| Compound | Case | Functional | Remark | Result |
|---|---|---|---|---|
| titanium–platinum neutral-atom pair in isolation | zero of energy at infinitely separated atoms, lowest electronic state obtained | scalar-relativistic LDA | not checked against measurements | E_int at R = 0.7 Å 690.1 eV; E_int at R = 0.8 Å 394.3 eV; E_int at R = 0.9 Å 231.1 eV |
| an isolated pair of neutral Lu and Hf atoms | lowest electronic state found, relative to the separate atoms | scalar-relativistic ωB97M-V | not checked against measurements; lacks spin-orbit coupling, which matters here | E_int at R = 1.1 Å 156.2 eV; E_int at R = 1.2 Å 97.91 eV; E_int at R = 1.3 Å 62.29 eV; E_int at R = 1.4 Å 40.00 eV; E_int at R = 1.5 Å 25.68 eV; E_int at R = 1.6 Å 16.46 eV |
| carbon–phosphorus neutral-atom pair in isolation | zero of energy at infinitely separated atoms, lowest electronic state obtained | scalar-relativistic PBE0 | not checked against measurements | E_int at R = 0.07 Å 11623.3 eV; E_int at R = 0.1 Å 6894.0 eV; E_int at R = 0.125 Å 4846.7 eV; E_int at R = 0.15 Å 3587.7 eV; E_int at R = 0.2 Å 2182.0 eV; E_int at R = 0.25 Å 1431.1 eV |
| zinc–platinum neutral-atom pair in isolation | zero of energy at infinitely separated atoms, lowest electronic state obtained | scalar-relativistic ωB97M-V | not checked against measurements; lacks spin-orbit coupling, which matters here | E_int at R = 1 Å 175.6 eV; E_int at R = 1.1 Å 110.5 eV; E_int at R = 1.2 Å 70.05 eV; E_int at R = 1.3 Å 44.27 eV; E_int at R = 1.4 Å 27.50 eV; E_int at R = 1.5 Å 16.61 eV |
| potassium–titanium neutral-atom pair in isolation | zero of energy at infinitely separated atoms, lowest electronic state obtained | scalar-relativistic PBE0 | not checked against measurements | E_int at R = 0.2 Å 8074.7 eV; E_int at R = 0.25 Å 5153.0 eV; E_int at R = 0.3 Å 3389.8 eV; E_int at R = 0.35 Å 2321.2 eV; E_int at R = 0.4 Å 1639.4 eV; E_int at R = 0.45 Å 1188.3 eV |
| an isolated pair of neutral Ta and Tl atoms | lowest electronic state found, relative to the separate atoms | scalar-relativistic PBE0 | not checked against measurements | E_int at R = 1 Å 332.3 eV; E_int at R = 1.1 Å 211.5 eV |
| helium–cesium neutral-atom pair in isolation | zero of energy at infinitely separated atoms, lowest electronic state obtained | scalar-relativistic MP2 | not checked against measurements | E_int at R = 0.125 Å 5094.0 eV; E_int at R = 0.15 Å 3738.1 eV; E_int at R = 0.2 Å 2233.3 eV; E_int at R = 0.25 Å 1430.5 eV; E_int at R = 0.3 Å 957.3 eV; E_int at R = 0.35 Å 669.1 eV |
| sodium–hafnium neutral-atom pair in isolation | zero of energy at infinitely separated atoms, lowest electronic state obtained | scalar-relativistic ωB97M-V | not checked against measurements | E_int at R = 0.25 Å 7566.5 eV; E_int at R = 0.3 Å 4846.3 eV; E_int at R = 0.35 Å 3208.1 eV; E_int at R = 0.4 Å 2213.2 eV; E_int at R = 0.45 Å 1577.9 eV; E_int at R = 0.5 Å 1148.1 eV |
| zinc–niobium neutral-atom pair in isolation | zero of energy at infinitely separated atoms, lowest electronic state obtained | scalar-relativistic Hartree-Fock | not checked against measurements | E_int at R = 1.3 Å 39.38 eV; E_int at R = 1.4 Å 27.18 eV; E_int at R = 1.5 Å 19.09 eV; E_int at R = 1.6 Å 13.41 eV; E_int at R = 1.8 Å 6.651 eV; E_int at R = 2 Å 3.350 eV |
| yttrium–rhenium neutral-atom pair in isolation | zero of energy at infinitely separated atoms, lowest electronic state obtained | scalar-relativistic LDA | not checked against measurements | E_int at R = 0.8 Å 598.5 eV; E_int at R = 0.9 Å 359.8 eV; E_int at R = 1 Å 217.5 eV |
| an isolated pair of neutral B and Na atoms | lowest electronic state found, relative to the separate atoms | scalar-relativistic ωB97M-V | not checked against measurements | E_int at R = 0.6 Å 101.6 eV; E_int at R = 0.7 Å 60.14 eV; E_int at R = 0.8 Å 37.42 eV; E_int at R = 0.9 Å 24.56 eV; E_int at R = 1 Å 16.93 eV; E_int at R = 1.1 Å 12.11 eV |
| an isolated pair of neutral In and Ir atoms | lowest electronic state found, relative to the separate atoms | scalar-relativistic LDA | not checked against measurements; lacks spin-orbit coupling, which matters here | E_int at R = 1.1 Å 183.0 eV; E_int at R = 1.2 Å 116.9 eV; E_int at R = 1.3 Å 74.32 eV; E_int at R = 1.4 Å 46.79 eV; E_int at R = 1.5 Å 28.91 eV; E_int at R = 1.6 Å 17.25 eV |
| scandium–rhenium neutral-atom pair in isolation | zero of energy at infinitely separated atoms, lowest electronic state obtained | scalar-relativistic Hartree-Fock | not checked against measurements | E_int at R = 0.3 Å 8897.8 eV; E_int at R = 0.35 Å 5947.0 eV; E_int at R = 0.4 Å 4075.8 eV; E_int at R = 0.45 Å 2852.8 eV; E_int at R = 0.5 Å 2048.5 eV; E_int at R = 0.6 Å 1128.9 eV |
| lutetium–osmium neutral-atom pair in isolation | zero of energy at infinitely separated atoms, lowest electronic state obtained | scalar-relativistic PBE0 | not checked against measurements; lacks spin-orbit coupling, which matters here | E_int at R = 1.8 Å 0.547 eV; E_int at R = 2 Å -2.515 eV |
| barium–bismuth neutral-atom pair in isolation | zero of energy at infinitely separated atoms, lowest electronic state obtained | scalar-relativistic r2SCAN | not checked against measurements | E_int at R = 0.9 Å 625.6 eV; E_int at R = 1 Å 402.9 eV; E_int at R = 1.1 Å 265.7 eV |
| silver–iodine neutral-atom pair in isolation | zero of energy at infinitely separated atoms, lowest electronic state obtained | scalar-relativistic MP2 | not checked against measurements | E_int at R = 1.6 Å 17.16 eV; E_int at R = 1.8 Å 5.204 eV; E_int at R = 2 Å 0.039 eV; E_int at R = 2.2 Å -2.051 eV; E_int at R = 2.4 Å -2.716 eV |
| an isolated pair of neutral Ca and Sb atoms | lowest electronic state found, relative to the separate atoms | scalar-relativistic CCSD(T) | not checked against measurements | E_int at R = 2 Å 4.412 eV; E_int at R = 2.2 Å 1.945 eV; E_int at R = 2.4 Å 0.355 eV |
| scandium–rubidium neutral-atom pair in isolation | zero of energy at infinitely separated atoms, lowest electronic state obtained | scalar-relativistic CCSD(T) | not checked against measurements | E_int at R = 0.4 Å 2662.0 eV; E_int at R = 0.45 Å 1877.6 eV; E_int at R = 0.5 Å 1368.3 eV; E_int at R = 0.6 Å 793.5 eV; E_int at R = 0.7 Å 497.5 eV; E_int at R = 0.8 Å 321.2 eV |
| titanium–gold neutral-atom pair in isolation | zero of energy at infinitely separated atoms, lowest electronic state obtained | scalar-relativistic ωB97M-V | not checked against measurements | E_int at R = 0.7 Å 719.1 eV; E_int at R = 0.8 Å 418.6 eV; E_int at R = 0.9 Å 252.4 eV; E_int at R = 1 Å 156.3 eV; E_int at R = 1.1 Å 98.35 eV; E_int at R = 1.2 Å 62.42 eV |
| an isolated pair of neutral Y and Nb atoms | lowest electronic state found, relative to the separate atoms | scalar-relativistic CCSD(T) | not checked against measurements | E_int at R = 1.5 Å 18.86 eV; E_int at R = 1.6 Å 10.57 eV; E_int at R = 2 Å -0.912 eV |
| an isolated pair of neutral Ta and Bi atoms | lowest electronic state found, relative to the separate atoms | scalar-relativistic r2SCAN | not checked against measurements; lacks spin-orbit coupling, which matters here | E_int at R = 1.2 Å 150.2 eV; E_int at R = 1.3 Å 99.86 eV; E_int at R = 1.4 Å 66.31 eV; E_int at R = 1.5 Å 43.95 eV; E_int at R = 1.6 Å 28.93 eV; E_int at R = 1.8 Å 11.45 eV |
| cadmium–hafnium neutral-atom pair in isolation | zero of energy at infinitely separated atoms, lowest electronic state obtained | scalar-relativistic r2SCAN | not checked against measurements; lacks spin-orbit coupling, which matters here | E_int at R = 1.8 Å 9.720 eV; E_int at R = 2 Å 4.438 eV; E_int at R = 2.2 Å 1.862 eV; E_int at R = 2.4 Å 0.518 eV; E_int at R = 2.6 Å -0.090 eV; E_int at R = 2.8 Å -0.323 eV |
| chromium–cobalt neutral-atom pair in isolation | zero of energy at infinitely separated atoms, lowest electronic state obtained | scalar-relativistic PBE0 | not checked against measurements | E_int at R = 0.2 Å 11780.4 eV; E_int at R = 0.25 Å 7137.9 eV; E_int at R = 0.3 Å 4577.7 eV; E_int at R = 0.35 Å 3099.9 eV; E_int at R = 0.4 Å 2196.6 eV; E_int at R = 0.45 Å 1568.9 eV |
| copper–mercury neutral-atom pair in isolation | zero of energy at infinitely separated atoms, lowest electronic state obtained | scalar-relativistic LDA | not checked against measurements | E_int at R = 2.4 Å -0.875 eV |
| an isolated pair of neutral Fe and Ni atoms | lowest electronic state found, relative to the separate atoms | scalar-relativistic r2SCAN | not checked against measurements | E_int at R = 0.25 Å 7816.2 eV; E_int at R = 0.3 Å 5047.0 eV; E_int at R = 0.35 Å 3439.3 eV; E_int at R = 0.4 Å 2423.2 eV; E_int at R = 0.45 Å 1661.4 eV; E_int at R = 0.5 Å 1155.9 eV |
| molybdenum–tin neutral-atom pair in isolation | zero of energy at infinitely separated atoms, lowest electronic state obtained | scalar-relativistic ωB97M-V | not checked against measurements | E_int at R = 0.35 Å 8308.9 eV; E_int at R = 0.4 Å 5696.3 eV; E_int at R = 0.45 Å 4074.1 eV; E_int at R = 0.5 Å 3020.6 eV; E_int at R = 0.6 Å 1737.4 eV; E_int at R = 0.7 Å 1011.7 eV |
| neon–chromium neutral-atom pair in isolation | zero of energy at infinitely separated atoms, lowest electronic state obtained | scalar-relativistic CCSD(T) | not checked against measurements | E_int at R = 0.9 Å 70.94 eV; E_int at R = 1 Å 47.76 eV; E_int at R = 1.1 Å 30.48 eV; E_int at R = 1.2 Å 19.17 eV; E_int at R = 1.3 Å 12.02 eV; E_int at R = 1.4 Å 7.610 eV |
| magnesium–silver neutral-atom pair in isolation | zero of energy at infinitely separated atoms, lowest electronic state obtained | scalar-relativistic CCSD(T) | not checked against measurements | E_int at R = 1.8 Å 2.614 eV; E_int at R = 2 Å 0.617 eV; E_int at R = 2.2 Å -0.280 eV; E_int at R = 2.4 Å -0.621 eV |
| zirconium–thallium neutral-atom pair in isolation | zero of energy at infinitely separated atoms, lowest electronic state obtained | scalar-relativistic ωB97M-V | not checked against measurements; lacks spin-orbit coupling, which matters here | E_int at R = 1.8 Å 11.83 eV; E_int at R = 2 Å 4.955 eV; E_int at R = 2.2 Å 1.762 eV; E_int at R = 2.4 Å 0.073 eV; E_int at R = 2.6 Å -0.740 eV |
| an isolated pair of neutral Ti and Ta atoms | lowest electronic state found, relative to the separate atoms | scalar-relativistic r2SCAN | not checked against measurements | E_int at R = 0.3 Å 9012.5 eV; E_int at R = 0.35 Å 6003.4 eV; E_int at R = 0.4 Å 4095.1 eV; E_int at R = 0.45 Å 2850.2 eV; E_int at R = 0.5 Å 2034.7 eV; E_int at R = 0.6 Å 1106.9 eV |
| rubidium–platinum neutral-atom pair in isolation | zero of energy at infinitely separated atoms, lowest electronic state obtained | scalar-relativistic PBE0 | not checked against measurements; lacks spin-orbit coupling, which matters here | E_int at R = 1.8 Å 3.715 eV; E_int at R = 2 Å 0.054 eV; E_int at R = 2.2 Å -1.279 eV |
| lithium–potassium neutral-atom pair in isolation | zero of energy at infinitely separated atoms, lowest electronic state obtained | scalar-relativistic Hartree-Fock | not checked against measurements | E_int at R = 1.2 Å 13.91 eV; E_int at R = 1.3 Å 9.983 eV; E_int at R = 1.4 Å 7.328 eV; E_int at R = 1.5 Å 5.536 eV; E_int at R = 1.6 Å 4.308 eV; E_int at R = 1.8 Å 2.816 eV |